## Zn at the Σ11 (113)[1-10] symmetric tilt grain boundary in fcc Ir, one solute atom per 0.86 nm²
r2SCAN meta-GGA results
remark: this method missed its lab check
impurity segregation energy from substitutional solution in bulk iridium, energetically most favourable site (negative if bound): -0.25 eV